Computed values

Na3Mn3USe8 (R-3m) by DFT (r2SCAN) → E<sub>f</sub> -1.13 eV/atom
Mg<sub>3</sub>Ta<sub>2</sub>Al<sub>18</sub> (Fd-3m) by DFT (r2SCAN) → E<sub>f</sub> -0.14 eV/atom
SrCuGa2Al (I-4m2) by DFT (r2SCAN) → E<sub>f</sub> -0.40 eV/atom
La6CoRhIn2 (P-1) by DFT (r2SCAN) → E<sub>f</sub> -0.43 eV/atom
WPd6Cu (P4/mmm) by DFT (r2SCAN) → E<sub>f</sub> -0.10 eV/atom
Ni2HfTe3 (P21/m) by r²SCAN+rVV10 → E<sub>f</sub> -0.55 eV/atom
KNpTe<sub>2</sub> (R-3m) by r²SCAN+rVV10 → E<sub>f</sub> -1.44 eV/atom
Cs2LiRhH6 (P-3m1) by DFT (r2SCAN) → E<sub>f</sub> -0.48 eV/atom
RbLiPtBr<sub>6</sub> (P312) by r²SCAN+rVV10 → E<sub>f</sub> -1.00 eV/atom
KAsO3 (P212121) by DFT (r2SCAN) → E<sub>f</sub> -1.66 eV/atom
SrPd<sub>4</sub>Ga<sub>6</sub> (P-6m2) by DFT (r2SCAN) → E<sub>f</sub> -0.61 eV/atom
Ba<sub>2</sub>Pd<sub>3</sub>CuGa<sub>4</sub> (P-4m2) by DFT (r2SCAN) → E<sub>f</sub> -0.58 eV/atom
RbCdGeAs<sub>2</sub> (P-1) by r²SCAN+rVV10 → E<sub>f</sub> -0.40 eV/atom
RbPdH<sub>3</sub> (P6<sub>3</sub>/mmc) by DFT (r2SCAN) → E<sub>f</sub> -0.23 eV/atom
NbPd<sub>9</sub>Au<sub>2</sub> (P4/mmm) by DFT (r2SCAN) → E<sub>f</sub> -0.23 eV/atom
InTi<sub>4</sub>Se<sub>8</sub> (F-43m) by DFT (r2SCAN) → E<sub>f</sub> -1.23 eV/atom
ThRu<sub>3</sub>B<sub>2</sub> (P6/mmm) by DFT (r2SCAN) → E<sub>f</sub> -0.55 eV/atom
Zr<sub>6</sub>Pd<sub>2</sub>O (P2<sub>1</sub>/c) by DFT (r2SCAN) → E<sub>f</sub> -0.92 eV/atom
BaAg<sub>2</sub>In<sub>2</sub> (I4/mmm) by DFT (r2SCAN) → E<sub>f</sub> -0.36 eV/atom
mercury(I) tungstate (C2/c) by DFT (r2SCAN) → E<sub>f</sub> -1.50 eV/atom [observed: Hg2WO4 (phase not stated): formation enthalpy -958 kJ/mol (298 K)]
Na<sub>3</sub>Sr<sub>3</sub>Sb<sub>2</sub>As (P-62m) by r²SCAN+rVV10 → E<sub>f</sub> -1.03 eV/atom
rubidium strontium tin selenide (RbSrSnSe3) (Cmcm) by r²SCAN+rVV10 → E<sub>f</sub> -1.35 eV/atom
DyTmO<sub>2</sub>(OH)<sub>2</sub> (Pm) by DFT (r2SCAN) → E<sub>f</sub> -2.92 eV/atom
Rb3NdBi2S6 (C2/m) by r²SCAN+rVV10 → E<sub>f</sub> -1.34 eV/atom